Calculated properties

## diamond-cubic Ge [Fd-3m], S on Ge's site next to interstitial H, at the measured lattice, charge +1, C3v symmetry, local vibrational mode: the 3rd highest of 3, 2-fold degenerate
PBEsol results
remark: the cell may be too small
vibrational wavenumber in the harmonic approximation using a cell with 64 sites and a single k point: 296 cm⁻¹

## an interstitial N2 molecule in amorphous Ga-Zn oxide (Ga:Zn = 1:1), mean over sites beside voids
HSE06 + transition-state theory with r2SCAN prefactors results
remark: a learned potential made the glass; not checked against measurements; a lower hop is often missed; one hop doesn't show how mobile it is
log10 of the lowest-barrier hop's rate per second, charge 0, N₂ moving to another site, at 100 °C: -8.6
log10 of the lowest-barrier hop's rate per second, charge 0, N₂ moving to another site, at 250 °C: -2.6
log10 of the lowest-barrier hop's rate per second, charge 0, N₂ moving to another site, at 400 °C: 0.7

## α-cristobalite SiO₂(101) at a hydroxyl coverage of 4.9 nm⁻² (one OH per silanol Si), reaction Y-O-H* + SiH(NMe2)3 → Y-O-SiH(NMe2)2* + HNMe2 (next cycle's ligand exchange; following O-H* + YCp3 → O-Y(C5H5)2* + CpH and then O-Y(C5H5)2* + H2O → O-Y(C5H5)(OH)* + CpH and then O-Y(C5H5)(OH)* + H2O → O-Y(OH)2* + CpH; the grafted Y is bonded to three O and one OH of the surface), cell area 1.63 nm²
r2SCAN+rVV10 results
remark: a surface group had already gained or lost an atom, unlike in the equation; the reference surface relaxed to a lower form; the starting fragment isn't quite the equation's
d(Si–O) of the new bond in the product: 1.61 angstrom

## B_Ni substitutional defect in amorphous Ni₅₀Zr₅₀, unweighted average over sites
PBEsol on r2SCAN geometries results
remark: the same calculation in r2SCAN missed its lab check; a learned potential made the glass; only 2 sites gave a value; sites were chosen for an easy hop of the host's atom
excess activation energy of vacancy-mediated hopping over Ni's own (hop barrier difference less vacancy binding): 0.51 eV

## MgZnO2 (Pmc21) with Ga on 3.12% of the Mg sites (6.6×10²⁰ cm⁻³), ordered alloy, periodic array of neutral dopants, at the undoped r2SCAN lattice, no spin-orbit coupling
LAK on r2SCAN geometries results
remark: not checked against measurements
rms electron–impurity matrix element times supercell volume at momentum transfer 0.56 Å⁻¹, 0.78 eV from the band edge: 110 eV Å³

## TaN [P-6m2], Ge migration by the vacancy mechanism, on N's site, paired with a vacancy of N
r2SCAN results
remark: not checked against measurements; activation energies built on it missed their lab check
migration barrier within the (001) plane: 4.79 eV
upper bound on the barrier to 3D long-range migration, Em: 7.67 eV
highest transition-state energy among the impurity hops, referenced to the ground-state impurity–vacancy complex: 3.81 eV

## zinc blende ZnO with Ce on 4.17% of the cation sites and compensating vacancies on 4.17% of the cation sites, stress-free, one quasi-random Zn44Ce2O48 cell
HSE06 on r2SCAN+rVV10 geometries results
remark: this method missed its lab check
computed band gap (counting any defect levels): 2.61 eV

## substitutional As on the Ga site in freestanding GaSe monolayer
HSE06 results
remark: a lower bound, as the guest's own compounds aren't counted; not checked against measurements
neutral defect formation energy under Ga-rich conditions, with μ_As referenced to solid As: 2.41 eV
neutral defect formation energy under Se-rich conditions, with μ_As referenced to solid As: 1.00 eV

## amorphous gallium zinc oxide with an atomic Ga:Zn ratio of 5:1, O atom (neighbours Ga at 1.86 Å (which has 4 O), Ga at 1.86 Å (4 O), Ga at 1.97 Å (4 O); 2.4 Å from the defect) at an O vacancy (charge 0; the missing O was bonded to 3 Ga; nearest metals Ga at 1.4 Å, Ga at 1.6 Å, Ga at 2.0 Å, Ga at 2.8 Å and Zn at 3.1 Å)
LAK ΔSCF on r2SCAN geometries results
remark: not checked against measurements; a learned potential made the glass
O 1s core-level binding energy shift relative to the O average in the defect-free film: 0.18 eV

## gas-phase conversion of Ti(OH)₃Br to Ti(OH)₄ via protonolysis by H₂O with release of HBr
CCSD(T)//ωB97X-D3(BJ) results
remark: the same calculation in ωB97M-V missed its lab check on activation energies; the saddle lies below the separated products; its basis overbinds saddles with such heavy atoms, so the barrier is probably too low
enthalpy of the singlet transition state relative to the separated reactants at 298 K: 19.2 kJ/mol

## thermal ALD of NiSi on Ni/Si-terminated NiSi(010) (axes b < a < c) from Ni(tmeda)Cl2, then SiCl4, then H2, doses: 10 Pa for 2 s then 100 Pa for 10 s then 100 Pa for 10 s, with 5 s purges, tmeda: tetramethylethylenediamine
a mean-field microkinetic model on optB88-vdW//rev-vdW-DF2 (worse than guessing on published processes) results
remark: this model missed its lab check; growth from the precursor alone may be false; the model has no sink for the precursor's carbon, so any that stays limits growth; saturation is unsure, as dense layers rebuild the surface; no growth of NiSi; that may be false, as this functional puts deposition too far uphill
net Ni gain per ALD cycle at a substrate temperature of 100 °C: 0.00 atoms/nm²
net Si gain per ALD cycle at a substrate temperature of 100 °C: 0.00 atoms/nm²

## Nb3Al [Pm-3n], free-standing 1.24 nm thick (100) film, 9 atomic layers, both faces Al/Nb-terminated, 300 K, current along the more conductive in-plane <100> axis
PBEsol on rescaled r2SCAN geometries results
remark: not checked against measurements; functionals differ widely on its moments
width-normalised ballistic conductance for a chemical potential shift of -0.2 eV: 8.35 G₀/nm
width-normalised ballistic conductance for a chemical potential shift of -0.1 eV: 9.00 G₀/nm
width-normalised ballistic conductance for a chemical potential shift of +0.1 eV: 8.75 G₀/nm
width-normalised ballistic conductance for a chemical potential shift of +0.2 eV: 9.31 G₀/nm

## adsorbate-free TiN(111) ending in a top layer of Ti, etch step CH3F(g) → CH3 (on 3 Ti) + F (on 3 Ti) (CH3F breaking its C-F bond), 0.93 nm² supercell
r2SCAN+rVV10 results
remark: not checked against measurements; r2SCAN+rVV10's magnetism here may be an artefact
transition-state energy relative to the separated reactants: -0.25 eV

## Mg+W co-substituted rocksalt AlN (cation-site fractions: 25% Mg, 8.33% W), cell and ions relaxed to zero stress, single Al₃₂Mg₁₂W₄N₄₈ SQS cell
r2SCAN results
remark: the same calculation in r2SCAN+rVV10 missed its lab check
relative energy with respect to the wurtzite phase: 107.1 meV per formula unit

## SiF₃N(CH₃)₂* → N(CH₃)₂* + SiF₃* step on the Si-terminated ZrSi₂(021) slab (bulk axes ordered c < a < b)
rev-vdW-DF2 results
remark: this method missed its lab check; DFT didn't follow the whole path
forward activation barrier from the adsorbed reactant: 0.49 eV
Ea,app (from the gas-phase reactant): -0.01 eV

## 4H-silicon carbide, sulfur substitutional on carbon (S_C), 4H structure, net charge +1, Cs-symmetric geometry
r2SCAN results
⟨d(S–Si)⟩ (defect S, 3 neighbors, 96-site cell, 1 k-point): 2.179 angstrom
net integrated spin magnetization: 1 μ_B

## (001) SnF₄, reaction Sn* + 4 F* + 2 Si(CH3)3(OCH3)(g) → Sn vacancy + SnF2(OCH3)2(g) + 2 SiF(CH3)3(g) at a top Sn atom (originally bonded to 6 F), 1.65 nm² supercell
r2SCAN+rVV10 results
remark: this method missed its lab check on which materials etch
overall reaction energy per removed atom: 3.97 eV

## Si2N2O [Cmc21], vanadium (V, which isn't a vacancy) on Si's site, charge -2, spin 3/2, about C1 symmetry, nucleus: Si with 1 O at 1.64 Å and 3 N at 1.65 to 1.75 Å, 3.06 Å from the atom with the most spin
r2SCAN on HSE06 geometries results
remark: the isotropic part lacks core polarization
²⁹Si Fermi contact term: -8.81 MHz
²⁹Si anisotropic hyperfine parameter b (with A∥ = a + 2b): -0.50 MHz

## initially clean beta-Si₃N₄(101̄0) after adsorption of 1.5 × 10¹⁴ HBr molecules/cm², 1.32 nm² supercell
r2SCAN+rVV10 results
remark: a rebuilt layer, which a real surface needn't reach
mean Bader charge before modification of surface N bonded to 1 H of the added atoms: -2.28 e
mean Bader charge of surface N bonded to 1 added H, after modification: -2.04 e
average initial length of the N–Si back bonds left unbroken by the modification, for surface N atoms that bond to 1 added H: 1.614 angstrom
mean interatomic distance along intact N–Si back bonds in the modified surface, for surface N binding 1 added H: 1.690 angstrom

## magnesium oxide [Fm3̄m, #225], hydrogen–gallium complex (Hᵢ–Ga_Mg), charge -1, spin 1/2, about C3v symmetry, nucleus: Mg with 6 O at 2.01 to 2.12 Å, 4.29 Å from the atom with the most spin, mean of 3 alike
HSE06 results
remark: this charge is never the stable one
e²qQ/h for ²⁵Mg: -4.89 MHz
asymmetry parameter η: 0.01
N↑ − N↓ in the atom's Voronoi cell: 0.010 electrons
spin-up minus spin-down s occupation in the atom's PAW sphere: 0.003 electrons
l = 1 component of the spin population in the atom's PAW sphere: 0.002 electrons
d-orbital spin population in the atom's PAW sphere: 0.001 electrons

## the aqueous cleavage of the Si-Si bond of SiF3-Si(SiH3)(GeH3)2 (a cluster model of SiGe) by HF2⁻, 3 further explicit waters, etchant at 1 mol/L, associative path
ωB97M-V/SMD//B3LYP-D4 results
remark: this method missed its lab check; the change with temperature is unreliable; a lower path may exist
Gibbs energy of activation at 80 °C taken as the largest increase from the reactants or any preceding minimum: 33.2 kJ/mol
log10 of the Eyring rate constant per bond (s⁻¹) at 80 °C and 1 M etchant: 8.0

## gas-phase dissociative electron attachment e⁻ + Hf(NHMe)(NMe2)3 → Hf(NMe2)3 + NHMe⁻
B2GP-PLYP-D3(BJ)//ωB97X-D3(BJ) results
remark: not checked against measurements
reaction threshold energy from thermochemistry at 0 K: 3.99 eV

## chlorine adatom on Si-terminated NiSi₂(111) bearing 9.5 preadsorbed chlorine atoms per square nanometre, supercell area of 1.15 nm²
rev-vdW-DF2 results
remark: the surface itself rearranges
d_min(Cl–Si), adsorbate Cl to surface Si: 2.17 angstrom
d_min(Cl–Ni), adsorbate Cl to surface Ni: 2.28 angstrom

## baddeleyite-type hafnium oxide, vacancy–strontium complex (Va_O–Sr_Hf), charge +1, spin 1/2, on the O site with 3 Hf at a mean 2.08 Å, about C1 symmetry, nucleus: Hf with 7 O at 2.06 to 2.24 Å, 3.54 Å from the atom with the most spin
PBEsol on HSE06 geometries results
remark: this charge is never the stable one
N↑ − N↓ in the atom's Voronoi cell: -0.003 electrons

## adsorbate-free W (110) facet, surface W atom (bonded to H and 10 W, and to C and Al of the adsorbate; 0.1 Å above the adsorbate-free surface's top heavy atom) beside intact adsorbed AlMe3, coverage = 0.88/nm2
r2SCAN ΔSCF on r2SCAN+rVV10 geometries results
remark: its lab check passed, but had no case like this; at best metastable, as a reacted form is lower
EB(W 4f7/2) (EF = 0, calibrated to one experimental line): 31.27 eV
tungsten 4f7/2 core-electron binding energy shift (ΔCEBE) from the same level in the substrate: -0.12 eV
initial-state W 4f7/2 chemical shift referenced to the substrate signal: 0.04 eV
final-state (screening) contribution to the W 4f7/2 binding energy shift from the substrate line: -0.16 eV

## amorphous indium gallium oxide with an atomic In:Ga ratio of 1:5, Ga atom (neighbours O at 1.78, 1.85, 1.91 and 1.96 Å; nearest metal In at 3.10 Å; 1.64 Å from the defect) at an O vacancy (charge +2; the missing O was bonded to 3 Ga; nearest metals Ga at 1.6 Å, Ga at 2.4 Å, Ga at 3.1 Å, In at 3.3 Å and Ga at 3.6 Å)
r2SCAN results
remark: such values missed their lab check; a learned potential made the glass; includes a lasting rearrangement of the glass
⁷¹Ga C_Q: 33.7 MHz
electric field gradient asymmetry parameter: 0.70

## a shorted capacitor of tetragonal (P4mm) PbZr0.5Ti0.5O3 (001) between Au(001) electrodes, 17 cation planes thick, ending in PbO, ordered alloy, fcc Au strained to fit the film, abrupt single-domain model, planes counted from the interface that the polarization points away from
r2SCAN+rVV10 results
remark: not checked against measurements
cation–anion polar displacement along the film normal in cation plane 1: 0.45 angstrom
cation–anion polar displacement along the film normal in cation plane 2: 0.27 angstrom
cation–anion polar displacement along the film normal in cation plane 3: 0.42 angstrom
cation–anion polar displacement along the film normal in cation plane 4: 0.31 angstrom
cation–anion polar displacement along the film normal in cation plane 5: 0.42 angstrom
cation–anion polar displacement along the film normal in cation plane 6: 0.31 angstrom

## gaseous Mn(OH)(Me-amd), name: (N,N'-dimethylacetamidinato)(hydroxo)manganese
ωB97M-V without VV10//ωB97X-D3(BJ) results
permanent electric dipole moment: 3.80 D

## beta-Ga2O3 [C2/m], Mg on Ga's site next to Sn on Ga's site, in its lowest form at each charge
HSEsol results
remark: the supercell may bias an open shell's anisotropy; not checked against measurements
algebraically smallest eigenvalue of Pij, the elastic dipole tensor, in the +1 charge state with EF at the valence-band edge (positive if the crystal expands): 8.7 eV
second-largest principal value of the elastic dipole tensor Pij at q = +1 with the Fermi level at the valence band edge (positive sign for expansion): 12.4 eV
highest principal component of the elastic dipole tensor, P_max (charge state +1, Fermi level at the valence band maximum, positive for expansion of the host): 14.0 eV

## cubic diamond (carbon), nickel substitutional (Ni_C), charge +1, spin 1/2, about C2v symmetry, nucleus: C with 4 C at 1.51 to 1.55 Å, 2.62 Å from the atom with the most spin, mean of 4 alike
DD-PBE0 on HSE06 geometries results
isotropic HFCC for ¹³C: 5.45 MHz
anisotropic ¹³C HFC A_aniso (A∥ = A_iso + 2A_aniso): 1.33 MHz
N↑ − N↓ in the atom's Voronoi cell: 0.009 electrons

## La+Nb co-substituted HfO₂ with the tetragonal P42/nmc structure (cation-site fractions: 6.25% La, 6.25% Nb), in-plane cell vectors of the polar phase's (001) plane scaled by -2% biaxial strain, own orientation of lowest energy, one special quasi-random Hf₂₈La₂Nb₂O₆₄ cell
LDA results
remark: the same calculation in r2SCAN+rVV10 missed its lab check; the tetragonal cell is distorted, and is tetragonal only on average
energy relative to the polar orthorhombic Pca2_1 film: 17.6 meV per formula unit

## HfZrO4 [P-1], Co on Hf's site, an ordered alloy
r2SCAN results
number of unpaired electrons in the +1 charge state: 2
number of unpaired electrons in the -1 charge state: 4
number of unpaired electrons in the -2 charge state: 3
number of unpaired electrons in the -3 charge state: 2
local magnetic moment on the Co atom in charge state +1, within its PAW sphere: 1.30 μ_B
local magnetic moment on the Co atom in charge state -1, within its PAW sphere: 3.02 μ_B